Calculated properties

| Formula | Symmetry | System | Theory | Remark | Result |
|---|---|---|---|---|---|
| electron-impact cleavage of gaseous [CuH]2 into the monomer cation CuH⁺, a neutral CuH monomer and 2 outgoing electrons | - | - | CCSD(T)//ωB97X-D3(BJ) | not checked against measurements | thermochemical threshold E_th(0 K) 10.86 eV |
| non-crystalline InGaZnO4 formed by cooling at 270 kelvin per picosecond | - | In atom (with a share of the trapped electrons; neighbours O at 2.22, 2.32 and 2.34 Å; nearest metal Zn at 2.77 Å; 4.44 Å from the defect) at interstitial H (charge -1; as a hydroxyl; nearest metals Ga at 2.4 Å, In at 2.5 Å, Zn at 2.5 Å, In at 2.8 Å and In at 2.8 Å) | HSE06 on r²SCAN geometries | such values missed their lab check, which had only other elements; a learned potential made the glass; metals trap two of the electrons, and in HSE06 such forms are almost never as stable as charge +1; includes a lasting rearrangement of the glass | QCC C_Q for In-115 -327 MHz; η (EFG) 0.33 |
| gaseous CoClBr2 | - | name: dibromochlorocobalt | ωB97M-V//ωB97X-D3(BJ) | - | Co 3d contribution to the orbital occupied by the extra electron at the optimized anion geometry 86 %; Br 4p contribution to the orbital occupied by the extra electron at the optimized anion geometry 12 %; root-mean-square (RMS) radius of the orbital occupied by the extra electron in the geometry-optimized anion 1.2 Å |
| gaseous GaMe2(NCO) | - | name: (isocyanato)dimethylgallium | ωB97M-V without VV10//ωB97X-D3(BJ) | - | permanent dipole moment 3.95 D |
| zinc-blende GaAs | F-43m, cubic | Pt at the Ga position, M_tot = 1 μ_B at q = 0, M_tot = 0 μ_B at q = -1 | DD-r²SCAN | the spin is unsure; a lower electronic state was found; such values missed their lab check | structural relaxation energy of the q = 0 state from the atomic positions of the q = -1 state 0.18 eV; Huang–Rhys factor for lattice relaxation after the charge-state change -1 → 0, evaluated in charge state 0 16; ħω_eff, charge state q = 0, along the 0/-1 configuration coordinate 10 meV; structural relaxation energy of the q = -1 state from the atomic positions of the q = 0 state 0.15 eV; Huang–Rhys factor for lattice relaxation after the charge-state change 0 → -1, evaluated in charge state -1 15; ħω_eff, charge state q = -1, along the 0/-1 configuration coordinate 9 meV |
| amorphous phase of In-Ga-Zn-O with 2:1:3 cation stoichiometry | - | O atom (neighbours Ga at 1.87 Å (which has 4 O), Zn at 2.13 Å (4 O), In at 2.20 Å (5 O), In at 2.26 Å (4 O); 2.77 Å from the defect) at an O vacancy (charge +1; the missing O was bonded to 2 In and 1 Zn; nearest metals In at 2.1 Å, In at 2.3 Å, Zn at 2.3 Å, In at 3.0 Å and In at 3.2 Å) | LAK on r²SCAN geometries | a learned potential made the glass; this form is never the stable one in HSE06 | s-orbital spin population in the atom's PAW sphere 0.007 electrons; atomic p spin population (PAW sphere) 0.054 electrons |
| process e⁻ + W(CF3)Cl5 → WCl5 + CF3⁻ (dissociative attachment, gas phase) | - | - | ωB97M-V//ωB97X-D3(BJ) | not checked against measurements; far from the other functionals | thermochemical threshold E_th(0 K) -1.02 eV |
| reaction IrCl(PF3)⁺(g) → IrCl(g) + PF3⁺(g) | - | - | ωB97M-V//ωB97X-D3(BJ) | not checked against measurements | energy change on dissociation at 0 K 4.81 eV |